Computed values

With ωB97M-V//r²SCAN+rVV10, we obtain for the reaction C3H3N2* + H* → imidazole at a full inhibitor layer of imidazole (bound by imidazole + OH* → C3H3N2* + H2O; 3.3 per nm²) on amorphous HfO2 surface with an OH density of 6.7 nm⁻² (1.19 nm² surface unit cell) (remark: r2SCAN+rVV10 missed its lab check on layers' densities and losses; one patch of a glass that a learned potential made) a ΔE‡ of 0.26 eV. Calculations on the reaction [C7H8N]* + HfCl4 → Cl* + [C7H8N]HfCl3 at a full inhibitor layer of p-toluidine (bound by toluidine → C7H8N* + ½ H2; 4.0 per nm²), less one molecule per cell, on Cu(111) (clean surface) (10 Pa gas pressure, 1.48 nm² cell) with transition-state theory on rev-vdW-DF2//r²SCAN+rVV10 (remark: not checked against measurements; from a constrained structure, not a true saddle; the products lie above the transition state; the top may be a constrained point on the way into the layer; with estimated vibrations) yield an Arrhenius activation energy for reaction from the adsorbed state (250 °C) of 0.68 eV, a decadic logarithm of the rate coefficient in s⁻¹ for reaction out of the adsorbed state at 250 °C of 6.6 and a log10 of the reaction probability at 250 °C of -6.8. With transition-state theory on r²SCAN+rVV10, we obtain for the reaction [C4H11O3Si]* + HfCl4 → Cl* + [C4H11O3Si]HfCl3* at a full inhibitor layer of butyltrihydroxysilane (bound by Si(nBu)(OH)3 → SiC4H11O3* + ½ H2; 5.1 per nm²), less one molecule per cell, on Ru(0001) (clean surface) (10 Pa gas pressure, 1.57 nm² cell) (remark: not checked against measurements; a higher saddle may lie on the way; from a constrained structure, not a true saddle; the reference layer relaxed to a lower form; the top may be a constrained point on the way into the layer; with estimated vibrations) a log10 of the forward prefactor in s⁻¹ at 250 °C, with the adsorbed state as the initial state of 12.1 and a decadic logarithm of the rate coefficient in s⁻¹ for reaction out of the adsorbed state at 250 °C of 6.0. With r²SCAN+rVV10, we obtain for a full inhibitor layer of butanethiol (bound by BuSH → C4H9S* + ½ H2) on 0.50 ML O/W(110) in the (2×1) phase (3-fold hollow sites) (inhibitor coverage 5.3 nm⁻² (molecules), 1.70 nm² cell) a diameter of the largest gap after removing the most weakly bound molecule of 2.2 angstrom, a vdW surface coverage fraction of 0.99, a largest pinhole diameter of 0.4 angstrom and a mean height of the topmost atoms of the molecules above the surface of 6.5 angstrom.